Simulation summary

monolayer phosphorene on VSe2 / r²SCAN+rVV10 with HSE06 band edges (remark: this method failed a lab check: a barrier's change between two contacts, against spectra) / barrier height ΦBn: 1.181 eV / barrier height ΦBp: 0.336 eV
AlGaN2(0001)/Ta2Si interface / r²SCAN with HSE06 band edges (remark: this method failed its lab check) / barrier height ΦBn: 0.81 eV / barrier height ΦBp: 3.37 eV
BaCO3(100) contacted by TaRu(101) / r²SCAN+rVV10 with HSE06 band edges (remark: this method failed a lab check: a barrier's change between two metals on one substrate) / barrier height ΦBn: 2.78 eV / barrier height ΦBp: 3.48 eV
ZnO(0001)/Hf5Sn3 interface / r²SCAN with HSE06 band edges (remark: this method failed its lab check) / barrier height ΦBn: -1.08 eV / barrier height ΦBp: 3.58 eV
R-3m RbTmO2(0001) on P63/mmc BaNiO3(10-10) / r²SCAN+rVV10 with HSE06 band edges (remark: 4f levels left out) / valence-band offset (RbTmO2 minus BaNiO3): 1.88 eV / conduction-band offset (RbTmO2 minus BaNiO3): 3.80 eV
bilayer SnPO3F / r²SCAN+rVV10 (remark: this method failed a lab check: normal stiffness) / out-of-plane interlayer stiffness: 65.7 GPa/nm
CuMnAs(001)/Ir3Si(001) stack / r²SCAN+rVV10 / interfacial work of separation: 4.93 J/m^2 / shortest film–substrate distance: 2.53 angstrom / contact potential difference Φ(CuMnAs) − Φ(Ir3Si): -0.42 eV
Sc2Te3(001)/ZnTe(110) stack / r²SCAN+rVV10 / interfacial work of separation: 0.79 J/m^2 / shortest film–substrate distance: 2.64 angstrom / interface dipole barrier: -0.11 eV
MnIr(112)/UN2(110) stack / r²SCAN+rVV10 (remark: this method failed a lab check: work of separation) / interfacial work of separation: 3.26 J/m^2
ZrO2/crystalline MoZrN2 interface, interfacial oxygen 7 nm⁻² / r²SCAN with HSE06 band edges (remark: a learned potential made the glass; doubtful) / barrier height ΦBp: 3.117 eV
interface of LaAl0.75In0.25O3 with CaZr0.25Sn0.75O3, pseudomorphic on YGa0.5Lu0.5O3(001) / a dielectric-dependent hybrid with spin–orbit coupling (remark: this method failed a lab check: barrier for electrons) / conduction-band offset (CaZr0.25Sn0.75O3 minus LaAl0.75In0.25O3): -1.220 eV
ZrO2/crystalline Os interface, interfacial oxygen 4.5 nm⁻² / r²SCAN (remark: a learned potential made the glass; this method failed its lab check) / gate electrode EWF: 5.116 eV